Calculated properties

At the HSE06 level, the (100) facet of CaAg₂GeS₄ in I222, no. 23 (10.2 Å film) shows an E_vac − E_CBM of 4.37 eV.

According to SOGGA, the (010) surface of Cd2Hg2ZnS5 in Cm (4.1 Å film) has an E_vac − E_CBM of 3.94 eV.

According to HSE03, the (010) facet of Ga₅PAs₃Sb in Imm2, no. 44 (6.1 Å film) has an E_vac − E_CBM of 4.65 eV.

At the optB88-vdW level, a (010) film of Li2TlCl3 (about 8 Å thick (on the ordered crystal's own axes), with In for the outermost Tl) shows an E_vac − E_CBM of 3.28 eV.

According to HSE06, the (001) facet of Ca₃FeN₃ in Cmcm, no. 63 (12.4 Å film) has an E_vac − E_CBM of 3.01 eV.

At the r2SCAN+rVV10 level, the (010) facet of Ba₂BiNbO₆ in C2/m, no. 12 (12.0 Å film) shows an E_vac − E_CBM of 2.44 eV.

According to LDA, a 2D sheet of Hf₄ZrS₈Te₂ has an E_vac − E_CBM of 5.28 eV.

At the LDA level, the (100) facet of Cd₂HgS₂Te in I4̄m2, no. 119 (8.6 Å film) shows an E_vac − E_CBM of 4.75 eV.

According to r2SCAN+D4, the (001) surface of CsAuTeSe2 in C2/c (14.5 Å film) has an E_vac − E_CBM of 3.21 eV.

According to r2SCAN+D3(BJ), the (101̄0) facet of K₄ZnSb₂ in R3̄m, no. 166 (5.1 Å film) has an E_vac − E_CBM of 1.31 eV.

According to PBEsol+D3, the (100) facet of MgCd₂S₂Se in Imm2, no. 44 (4.1 Å film) has an E_vac − E_CBM of 3.60 eV.

At the PBEsol+D3(BJ) level, the (001) facet of LiO₂ in Pbca, no. 61 (3.7 Å film) shows an E_vac − E_CBM of 5.16 eV.

According to HSE06, the (100) facet of wurtzite-derived Mg₂SbN₃ (5.1 Å film) has an E_vac − E_CBM of 2.89 eV.

According to mTASK, the (110) surface of half-Heusler ZrPdGe in F-43m (8.6 Å film) has an E_vac − E_CBM of 3.00 eV.

According to SOGGA, the (101̄0) facet of Ba₂NiF₆ in P3̄m1, no. 164 (9.9 Å film) has an E_vac − E_CBM of 2.20 eV.

At the LDA level, the (100) facet of Cs₂Rb₂OAt₂ in I4/mmm, no. 139 (5.7 Å film) shows an E_vac − E_CBM of 2.11 eV.

At the r2SCAN+SOC level, the (112̄0) facet of CaHgO₂ in R3̄m, no. 166 (3.6 Å film) shows an E_vac − E_CBM of 2.37 eV.

According to HSE06, the (112̄0) facet of SrRu₂O₆ in P3̄1m, no. 162 (5.2 Å film) has an E_vac − E_CBM of 4.97 eV.

According to r2SCAN, the (100) surface of Cs2CaCl2I2 in I4/mmm (13.5 Å film) has an E_vac − E_CBM of 1.06 eV.

At the PBEsol level, the (110) surface of HfNH in F-43m (10.4 Å film) shows an E_vac − E_CBM of 2.67 eV.

At the r2SCAN level, a neutral O vacancy (next to 1 Mg and 2 Si) in a sheet of MgSnSi2O6 (30-atom cell) (remark: doubtful) shows an E_vac − E_CBM of 0.71 eV.

According to HSE06, the (101̄0) facet of ScAgSe₂ in P3̄m1, no. 164 (13.4 Å film) has an E_vac − E_CBM of 4.16 eV.

At the PBEsol level, the (100) facet of AgIBr₂ in C2/m, no. 12 (11.0 Å film) shows an E_vac − E_CBM of 5.10 eV.

At the HSE06 level, the (112̄0) facet of MgCdZn₂Te₄ in R3m, no. 160 (4.4 Å film) shows an E_vac − E_CBM of 2.87 eV.

According to HSE12, Sb substituting for S in a sheet of SnSSe (1 in 12) (remark: doubtful) has an E_vac − E_CBM of 5.34 eV.

According to PBEsol, the (001) facet of BaCrO₄ in Cmcm, no. 63 (4.0 Å film) has an E_vac − E_CBM of 3.87 eV.

According to MS-B86bl, the (100) facet of Sc₃AuO₆ in P1̄, no. 2 (9.6 Å film) has an E_vac − E_CBM of 3.08 eV.

At the MVS level, a 2D sheet of NaTaOCl₄ in C2/m, no. 12 (1 layer) shows an E_vac − E_CBM of 4.85 eV.

At the r2SCAN+rVV10 level, the (112̄0) facet of CaZnGe in P6₃/mmc, no. 194 (8.5 Å film) shows an E_vac − E_CBM of 3.39 eV.

According to HSE06, the (112̄0) facet of LaMnSbO₆ in P312, no. 149 (5.1 Å film) has an E_vac − E_CBM of 4.58 eV.

At the HISS level, the (112̄0) facet of Y₂NiZnO₆ in R3̄, no. 148 (5.4 Å film) shows an E_vac − E_CBM of 5.38 eV.

According to PBEsol, the (11-20) surface of RbAlPH in P63mc (4.0 Å film) has an E_vac − E_CBM of 1.52 eV.